Calculations on Mn$_{4}$Ti$_{3}$Ge$_{5}$O$_{20}$ [P$\bar{1}$] with PBEsol, on the structure from r2SCAN+U yield a PBEsol high-frequency dielectric constant of 5.24.